According to r²SCAN+rVV10, WSe₂(0001) [P6₃/mmc]/AlGaAs₂(112) [P4̄m2] [zincblende (110)] has an ideal work of separation of 0.259 J/m^2, a shortest nearest-neighbor distance across the interface of 3.54 Å and an interface dipole Δ of -0.0324 eV.